Computed values

otherwise hydrogen-terminated Si(110) surface, reaction Ga(CH3)3(g) → Ga(CH3)2* + CH3* (dissociative adsorption) at two top atoms that face each other across a trough (bare Si and bare Si), slab model with a 1.25 nm² lateral cell / r2SCAN+rVV10 / zero-point vibrational contribution to ΔE_ads in the pre-reaction state: 0.00 eV / zero-point energy correction to the reaction energy from the separated reactants to the product: 0.05 eV
baddeleyite-type hafnium(IV) oxide, complex of a vacancy on the oxygen sublattice and a zirconium atom occupying a hafnium lattice site, charge -1, spin 1/2, on the O site with 4 Hf at a mean 2.20 Å, about C1 symmetry, nucleus: Hf with 6 O at 2.08 to 2.21 Å, 3.27 Å from the atom with the most spin / r2SCAN on HSE06 geometries (remark: hardly checked against measurements for such a metal; the orbital term is left out, and may be large; the isotropic part lacks core polarization) / isotropic hyperfine coupling constant of ¹⁷⁷Hf: -24.7 MHz / ¹⁷⁷Hf anisotropic hyperfine parameter b (A∥ = a + 2b): 5.38 MHz
Ti2AlC [P63/mmc], Ar trapped at a vacancy of Al / DFT (r2SCAN) (remark: not checked against measurements) / log₁₀ cv for 50% Ar trapping at 100 °C (cv in vacancies per host atom): -51.3 / log₁₀ cv for 50% Ar trapping at 400 °C (cv in vacancies per host atom): -29.0 / log₁₀ cv for 50% Ar trapping at 800 °C (cv in vacancies per host atom): -18.7
ordered In0.5Al0.5P [P-4m2], boron interstitial / DD-RSH-CAM (remark: a lower state may be missing; a charge may not be stable; this method missed its lab check) / (+/0) defect level above the top of the valence band: 1.56 eV / (+/0) defect level below the bottom of the conduction band: 0.81 eV / (0/-) defect level above the top of the valence band: 1.74 eV / (0/-) defect level below the bottom of the conduction band: 0.63 eV
alpha-Al2O3 [R-3c], C on O's site next to N on O's site, in its lowest form at each charge / hybrid DFT (HSE06) (remark: the spin is unsure; not checked against measurements) / Ω_rel for q = +1 with EF at the valence-band maximum: 7.1 Å3 / relaxation volume ΔV_rel of the +1 charge state, Fermi energy at the conduction band edge: 15.3 Å3
reaction C6H6* → cyclo[CCHCHCHCHCH]* + H* on Si-terminated tetragonal WSi2(112) precovered with 14.5 Si per nm², slab area 1.24 × 10⁻¹⁴ cm² per cell / RPBE//rev-vdW-DF2 (remark: the search may have missed a lower arrangement of the layer) / TS energy vs. gas-phase reactant: 0.95 eV / ΔΔE_TS (covered − clean, each vs. gas phase): -0.11 eV
2H-WSe2:Ti (P63/mmc, 12.5% W-site substitution, [Ti] = 2.0×10²¹ cm⁻³), layered bulk crystal, periodic neutral dopants, pristine r2SCAN+rVV10 cell, no SOC / TASK on r2SCAN+rVV10 geometries (remark: not checked against measurements; its carriers are neither clearly free nor bound) / energy of the electron valley a fraction 0.25 from K toward H, referenced to the CBM, undoped host: 0.096 eV / Δ(E_valley − E_CBM) on doping for the conduction valley at fraction 0.25 from K toward H: 0.012 eV / K valley depth below the valence band maximum (undoped host): 0.222 eV
uncovered (0001) face of cobalt, C atom (in CH3N; bonded to 3 H and N) of the adsorbed product of the step NMe2* → NMe* + CH3* (earlier: NMe2 is adsorbed alone), θ = 1.19 nm⁻² / r2SCAN ΔSCF on r2SCAN+rVV10 geometries (remark: its lab check passed, but had no case like this; the product may have lower forms) / C 1s binding energy (referenced to the Fermi level, calibrated to one measured line): 285.09 eV
non-crystalline SiO2 bearing 4.1 fluorine atoms per nm², etch step (*O)2SiF2 + HF(g) + HF(g) → (*O)SiF3 + *OH + HF(g) (HF breaking the Si-O back bond, with a second HF as the proton's relay; once the site has reacted with 1 HF), at the silicon atom that originally has 1.56 and 1.57 Å Si-F bonds and 1.60 and 1.60 Å Si-O bonds, losing the 1.60 Å bond, 1.45 nm² per cell / rev-vdW-DF2//r2SCAN+rVV10 (remark: not checked against measurements; one patch of a glass that a learned potential made; one site of one small amorphous model; the surface is metastable, as it has a lower form) / ΔE_ads of the co-adsorbed reactant pair (negative if favorable): -0.79 eV / reaction energy from separated reactants to separated products: -0.63 eV / final-state energy relative to the separated reactants (products still adsorbed): -1.01 eV / desorption energy E_des of the volatile product: 0.38 eV
a-In–Ga–Zn–O with cation ratio In:Ga:Zn = 1:4:1, O atom (bonded to 1 In, 2 Ga and 1 Zn; 3.23 Å from the defect) at interstitial H (charge -1; as a hydroxyl; nearest metals Ga at 2.4 Å, In at 2.7 Å, Ga at 3.0 Å, Ga at 3.3 Å and Ga at 3.4 Å) / LAK on r2SCAN geometries (remark: such values missed their lab check; a learned potential made the glass; metals trap two of the electrons, and in HSE06 such forms are almost never as stable as charge +1; includes a lasting rearrangement of the glass) / nuclear quadrupole coupling constant C_Q of ¹⁷O: -1.35 MHz
reaction Hf(CH3O)(MeCp)2(NH2)* → Hf(CH3O)(MeCp)2(NH)* + H* on Hf/N-terminated HfN(100) / r2SCAN+rVV10//rev-vdW-DF2 (remark: this method puts whole depositions too far uphill) / reaction energy at infinite separation of the adsorbed species: -0.18 eV
monoclinic zirconium(IV) oxide, complex of a magnesium atom occupying a zirconium lattice site and a hafnium atom occupying a zirconium lattice site, charge -1, spin 1/2, about C1 symmetry, nucleus: Zr with 7 O at 2.05 to 2.26 Å, 4.73 Å from the atom with the most spin / r2SCAN on HSE06 geometries (remark: this charge is never the stable one; the isotropic part is numerically unsure by about 3 MHz; the isotropic part lacks core polarization; in a test radical the isotropic part was over 25% off the all-electron value) / isotropic ⁹¹Zr HFCC: -1.19 MHz
HfZrO4 [Pc], La on Hf's site next to a vacancy of O, polar orthorhombic phase, Hf and Zr in alternate (001) planes, charge +1, on the O site with 2 Hf at 2.04 to 2.13 Å and 1 Zr at 2.17 Å, atom: O with 2 Zr at 2.11 to 2.24 Å, 1 Hf at 2.15 Å and 1 La at 2.44 Å, 2.4 Å from the defect / HSE06 ΔSCF on r2SCAN geometries (remark: such values missed their lab check) / O 1s BE shift referenced to the same crystallographic site in the pristine host: -0.30 eV / O 1s XPS chemical shift vs. the mean of all oxygen sites in the defect-free crystal: -0.06 eV
a-In–Ga–Zn–O with cation ratio In:Ga:Zn = 2:1:3, O atom (bonded to 1 In, 2 Ga and 1 Zn at 1.90 to 2.32 Å), undefected host, quenched structure no. 7 / r2SCAN with semicore states (remark: such values missed their lab check; a learned potential made the glass) / nuclear quadrupole coupling constant C_Q of ¹⁷O: -1.56 MHz
Al replacing one Ge atom in isolated 1L puckered GeS / r2SCAN+rVV10 (remark: such values missed their lab check) / (+/0) defect level above the top of the valence band: 0.64 eV / (+/0) defect level below the bottom of the conduction band: 1.34 eV / vacuum-aligned ε(+1/0): -4.70 eV / (0/-) defect level above the top of the valence band: 1.49 eV / (0/-) defect level below the bottom of the conduction band: 0.49 eV / vacuum-aligned ε(0/-1): -3.85 eV
a-In–Ga–Zn–O with cation ratio In:Ga:Zn = 1:3:6, H atom (neighbours In at 1.86 Å (which has 4 O), In at 2.30 Å (5 O); nearest O at 2.61 and 2.75 Å) at an O vacancy holding one H (charge +1; as H on metal; the missing O was bonded to 3 In and 1 Zn; nearest metals In at 2.2 Å, In at 2.5 Å, Zn at 2.5 Å, In at 2.5 Å and In at 3.0 Å) / LAK on r2SCAN geometries (remark: such values missed their lab check, which had only other elements; a learned potential made the glass) / ²H QCC (C_Q): 0.038 MHz / electric field gradient asymmetry parameter: 0.44
gaseous CHF2CHF2, name: 1,1,2,2-tetrafluoroethane / binary-encounter-Bethe (BEB) theory on G0W0 levels//ωB97X-D3(BJ) (remark: not checked against measurements) / σ_ion (total, electron impact, 200 eV): 7.74 Å² / σ_ion (total, electron impact, 500 eV): 5.11 Å² / σ_ion (total, electron impact, 1000 eV): 3.26 Å²
ordered Mg0.5Zn0.5Se [P-4m2], platinum atom occupying a magnesium lattice site, ordered alloy / DD-RSH-CAM (remark: spin-orbit coupling matters here, and is left out; less sure for a partly filled d or f shell) / (+/0) defect level above the top of the valence band: 1.14 eV / (+/0) defect level below the bottom of the conduction band: 2.61 eV / (0/-) defect level above the top of the valence band: 2.35 eV / (0/-) defect level below the bottom of the conduction band: 1.40 eV / (-/2-) defect level above the top of the valence band: 3.31 eV / (-/2-) defect level below the bottom of the conduction band: 0.44 eV
diamond (carbon), complex of a beryllium substitutional and an aluminum substitutional, charge state +1, S = 1, approximately C_3v symmetry / hybrid DFT (HSE06) (remark: such values missed their lab check; not corrected for spin contamination) / spin-spin contribution to the zero-field splitting D: 1609 MHz / absolute value of the rhombic ZFS parameter E (spin-spin part): 0.00 MHz
In-doped layered hexagonal ZnO with charge-compensating cation vacancies (In on 12.5%, vacancies on 6.25% of cation sites), layers held flat, no applied stress, one SQS realization with cell contents Zn39In6O48 / DFT (PBEsol) (remark: not checked against measurements) / energy difference from the wurtzite phase, E − E_wurtzite: 64.8 meV per formula unit
titanium [P6_3/mmc], Ti-site Ta at an ⟨a⟩ edge dislocation of the prismatic slip system, b = 1/3⟨11-20⟩, line direction [0001], slip plane (1-100), one defect per 9.2 Å of dislocation line / RPBE on PBEsol geometries (remark: the same calculation in r2SCAN missed its lab check in other metals) / dislocation binding energy Eb (Eb > 0 means attraction): 0.17 eV
ClF3 on pristine cubic (bixbyite) Y2O3(111), coverage 0.52 per nm², reacted: split into F2Cl (on Y) and F (on Y), 1 Cl-F bond opened / r2SCAN+rVV10 (remark: the gap nearly closes, so it's sensitive to the cell and method) / shortest Cl-Y bond length between adsorbate and surface: 2.84 Å / shortest F-Y bond length between adsorbate and surface: 2.29 Å
Al2O3 on a 4H-SiC(0001) substrate, C atom (bonded to 4 Si at 1.86 to 1.91 Å; 2.2 Å from the defect's centre; 3.9 Å into the 4H-SiC from the interface at the Si face (0001) of 4H-SiC) at interstitial H (charge -1; 5.2 Å into the 4H-SiC from the interface at the Si face (0001) of 4H-SiC) in a stack / HSE06 ΔSCF (remark: atoms' shifts narrowly missed their lab check; one small model of the interface) / C 1s core-level shift relative to the same atom in the defect-free structure: -0.65 eV
Si–Ge bond oxidation in SiH2(GeH3)-GeH3 (SiGe model cluster) by aqueous HO2⁻, reactants plus 4 explicit H2O, etchant conc. 1 M, multistep oxidative route / ωB97M-V/SMD//B3LYP-D4 (remark: this method missed its lab check; the change with temperature is unreliable; ωB97M-V's barriers for Ge and SiGe are far above those from measured etch rates) / ΔG‡(80 °C, largest rise from reactants or any earlier minimum): 59.2 kJ/mol / log10 of the per-bond transition state theory rate in s⁻¹ at 80 °C in 1 M etchant: 4.1
uncovered (111) face of rhodium, surface Rh atom (bonded to 9 Rh, and to S of the adsorbate; 0.1 Å above the adsorbate-free surface's top heavy atom; one of 2 alike) beside reacted MeSH (split into CH3S (on Rh) and H (on Rh)), θ = 1.01 nm⁻² / r2SCAN on r2SCAN+rVV10 geometries (remark: other products may be lower) / ground-state Bader charge of Rh: 0.01 e / q_Bader(Rh) with the core hole (hole charge included): -0.10 e
short-circuited Ru(0001)/HfO2(111)/Ru(0001) capacitor with a polar Pca2_1 film, 6 cation planes thick, hcp Ru strained to fit the film, abrupt single-domain model, polarization counted from cubic fluorite, with 1/2 O added and 1/2 H added for each outermost cation at its top interface / PBEsol with a finer k-mesh on r2SCAN+rVV10 geometries (remark: not checked against measurements) / excess energy of the P↑ state over the P↓ state: -0.25 J/m2
ferroelectric lithium metaniobate [R3c], platinum atom occupying a niobium lattice site / DFT (r2SCAN) (remark: the spin is unsure) / number of unpaired electrons in the +5 charge state: 0.0 / number of unpaired electrons in the +4 charge state: 1 / number of unpaired electrons in the +3 charge state: 2 / number of unpaired electrons in the +2 charge state: 3 / number of unpaired electrons in the +1 charge state: 2 / number of unpaired electrons in the 0 charge state: 1
amorphous Si3N4 with 4.3 NH2 and 4.3 NH per nm², etch step (*N)2(*NH)Si(OH) + H2O(g) → (*N)(*NH)Si(OH)2 + *NH (H2O breaking the Si-N back bond (to *N)), at the Si that starts bonded to O at 1.64, N at 1.71, N at 1.79 and N at 1.86 Å, whose 1.86 Å bond breaks, 1.16 nm² cell / RPBE//r2SCAN+rVV10 (remark: not checked against measurements; its edge-sharing tetrahedra may be unusually reactive; one patch of a glass that a learned potential made; one site of one small amorphous model; the surface is metastable, as it has a lower form) / ΔE_rxn from isolated reactants to product: -1.32 eV
4H-SiC slab with SiO2-covered polar surfaces, added Cl atom (bonded to 1 Si at 2.01 Å; 5.5 Å into the amorphous SiO2 from the interface at the Si face (0001) of 4H-SiC) at a Si dangling bond (backed by three O) with added Cl (charge 0; 5.0 Å into the amorphous SiO2 from the interface at the Si face (0001) of 4H-SiC) in a stack / HSE06 ΔSCF (remark: atoms' shifts narrowly missed their lab check; one small model of the interface) / binding-energy separation between the Cl 2p3/2 core level and the 4H-SiC VBM (calibrated with one measured line): 198.02 eV
splitting of SiH3Cl* into SiH2Cl* and H* on Si-terminated RhSi(011) in the MnP structure type, indexed with b < a < c, precovered by 12.6 Si per square nanometre, slab area 1.58 × 10⁻¹⁴ cm² per cell / rev-vdW-DF2 (remark: this method missed its lab check on clean surfaces' barriers; the search may have missed a lower arrangement of the layer) / transition-state energy relative to the adsorbed reactant: 0.39 eV / reverse barrier referenced to the products adsorbed separately: 1.14 eV / TS energy vs. gas-phase reactant: 0.04 eV
Re-doped 2H-MoTe2 (P63/mmc) with 3.12% of Mo sites substituted (4.1×10²⁰ cm⁻³), bulk van der Waals crystal, ordered neutral dopants, lattice fixed at undoped-host r2SCAN+rVV10 values, mm2 (C2v) site, without spin-orbit coupling / LAK on r2SCAN+rVV10 geometries (remark: not checked against measurements; another form is close in energy, and other methods may prefer it) / VBM energy of the doped crystal relative to the pristine VBM, after alignment at the host cores: -0.009 eV / band-unfolding weight of the VBM state: 87 % / projection of the VBM state onto Re: 3.1 % / valence band edge spin splitting (minority minus majority): 0.047 eV / ΔE_CBM (doped minus undoped, host cores aligned): -0.012 eV / Bloch spectral weight of the CB edge: 90 %
the reaction CH3CH2OH* → CH3CH2O* + H* on Ru(0001) precovered with 2.9 CH2CHCH2 per nm², 1.02 nm² cell / optB88-vdW//rev-vdW-DF2 (remark: the same calculation in rev-vdW-DF2 missed its lab check on clean surfaces' barriers; any barrier to entering the layer is left out) / TS energy vs. gas-phase reactant: -0.26 eV